Simulation summary

formula	symmetry	theory	result
Rb2ScV3F12	R-3m	r2SCAN	Curie temperature 77 K; mean-field ordering temperature 204 K; Weiss constant θ 204 K; bandwidth of spin-wave excitations 60 meV; stiffness constant D in the magnon dispersion E = Dq² 23 meV Å²; exchange stiffness constant 0.25 pJ/m
La3Co4Al2	C2/m	r2SCAN	Curie temperature 494 K; mean-field ordering temperature 1150 K; Weiss constant θ 1140 K; bandwidth of spin-wave excitations 824 meV